Calculated properties

Compound  Space group  Theory  Remark  ω_max(Γ) [cm^-1]
Ir2CoNiAl4  P4/mmm  MACE-MPA-0 (machine-learned potential)  without LO-TO splitting  390
CdBe4S3Te2  Imm2  PET-OMAD-S (machine-learned potential)  without LO-TO splitting  566
Sn3ZrO  Pm-3m  MACE-MPA-0 (machine-learned potential)  without LO-TO splitting  245
SrAg2S2  I4/mmm  PBEsol+D3  without LO-TO splitting  278
Ta4Ru  I4/m  PET-OMat-S (machine-learned potential)  without LO-TO splitting  192
Cu3BrI2  Imm2  PBEsol  without LO-TO splitting  167
Mn15Co  Cmmm  SevenNet-0 (machine-learned potential)  doubtful; without LO-TO splitting  264
NbWMn2  Fm-3m  MACE-MPA-0 (machine-learned potential)  without LO-TO splitting  268